rhombohedral AgNO<sub>3</sub> (lunar caustic) in R-3c by r2SCAN meta-GGA -> average electron effective mass 2.50 mₑ
orthorhombic C<sub>12</sub>H<sub>12</sub>HoNaO<sub>12</sub> in C222<sub>1</sub> by r2SCAN+rVV10 -> average electron effective mass 3.50 mₑ
cubic CdK<sub>6</sub>Br<sub>8</sub> in Fm-3m by r2SCAN+rVV10 -> average electron effective mass 0.52 mₑ
monoclinic MgCa<sub>3</sub>Br<sub>2</sub>Cl<sub>6</sub> in C2/m by r2SCAN+rVV10 -> average electron effective mass 0.63 mₑ
orthorhombic CaSO<sub>3</sub> (calcium sulphite) in Ama2 by r2SCAN meta-GGA -> average electron effective mass 2.30 mₑ
BaPr2CoS5 in I4/mcm by r2SCAN meta-GGA -> average electron effective mass 2.10 mₑ
orthorhombic EuRbI<sub>3</sub> in Cmcm by r2SCAN+rVV10 -> average electron effective mass 0.62 mₑ
monoclinic GaTlI<sub>4</sub> in P2<sub>1</sub>/c by r2SCAN+rVV10 -> average electron effective mass 1.50 mₑ
monoclinic Cr<sub>4</sub>NiZnO<sub>8</sub> in Cm by r2SCAN+U -> average electron effective mass 15.00 mₑ
rhombohedral Sc<sub>2</sub>S<sub>3</sub> (discandium trisulfide) in R-3c by r2SCAN meta-GGA -> average electron effective mass 1.40 mₑ
tetragonal Rb<sub>3</sub>FrS<sub>2</sub> in P-4m2 by r2SCAN+rVV10 -> average electron effective mass 0.34 mₑ
orthorhombic PBr<sub>3</sub> (phosphorus(III) bromide) in Pnma by r2SCAN+rVV10 -> average electron effective mass 1.60 mₑ
HgBeTe2 in P-4m2 by r2SCAN+rVV10 -> average electron effective mass 0.25 mₑ
CsKCd2P2 in P-3m1 by r2SCAN+rVV10 -> average electron effective mass 0.10 mₑ
tetragonal ZnAs<sub>2</sub> (zinc diarsenide) in P4<sub>3</sub>2<sub>1</sub>2 by r2SCAN meta-GGA -> average electron effective mass 0.66 mₑ; vs measured: ZnAs2 (monoclinic, P21/c): electron mass 0.35 m_e
monoclinic NdLa<sub>2</sub>Rb<sub>3</sub>O<sub>6</sub> in C2/m by r2SCAN meta-GGA -> average electron effective mass 0.67 mₑ
monoclinic BaO<sub>2</sub> (barium dioxide) in C2/c by r2SCAN meta-GGA -> average electron effective mass 0.71 mₑ
TcO3F in P21/c by r2SCAN+rVV10 -> average electron effective mass 4.70 mₑ
monoclinic Ni<sub>2</sub>Rb<sub>2</sub>PoO<sub>6</sub> in C2/m by r2SCAN+U -> average electron effective mass 0.76 mₑ
tetragonal AgCaCl<sub>4</sub> in I4<sub>1</sub>md by r2SCAN+rVV10 -> average electron effective mass 5.30 mₑ
tetragonal EuCaK<sub>2</sub>Sb<sub>2</sub> in P-4m2 by r2SCAN+rVV10 -> average electron effective mass 0.75 mₑ
tetragonal GaInCu<sub>2</sub>Te<sub>4</sub> in I-42m by r2SCAN+rVV10 -> average electron effective mass 0.17 mₑ
BaVO3 in Pm-3m by HSE06 hybrid DFT -> average electron effective mass 0.53 mₑ
tetragonal BaK<sub>2</sub>SbF in P4/mmm by r2SCAN+rVV10 -> average electron effective mass 0.26 mₑ
monoclinic NpCaNa<sub>2</sub>O<sub>4</sub> in P2/m by r2SCAN meta-GGA -> average electron effective mass 3.80 mₑ
orthorhombic Cs<sub>3</sub>BF<sub>6</sub> in Cmc2<sub>1</sub> by r2SCAN meta-GGA -> average electron effective mass 0.57 mₑ
triclinic Na<sub>2</sub>Ni(SeO<sub>4</sub>)<sub>2</sub>·2H<sub>2</sub>O in P-1 by r2SCAN+U -> average electron effective mass 0.58 mₑ
orthorhombic MnGeF<sub>4</sub> in Pmn2<sub>1</sub> by r2SCAN+U -> average electron effective mass 0.92 mₑ
triclinic Nb<sub>3</sub>CuRbCl<sub>9</sub> in P-1 by r2SCAN meta-GGA -> average electron effective mass 21.00 mₑ
SrVN2 in P21/c by r2SCAN meta-GGA -> average electron effective mass 1.60 mₑ
rhombohedral Ag<sub>2</sub>TlSbCl<sub>6</sub> in R-3 by r2SCAN+rVV10 -> average electron effective mass 0.84 mₑ
C16H12CoN2O4 in Cc by r2SCAN+rVV10 -> average electron effective mass 1.30 mₑ